DFT results

Mg3SeTe2 [Cc], (010) surface, 13.3 Å film / PBEsol / E$_{vac}$ − E$_{VBM}$ 5.83 eV